[DFT-r2SCAN] Ni3InSn2 (P6/mmm), (30-31) surface, spin-paired calculation: work function φ = 4.5 eV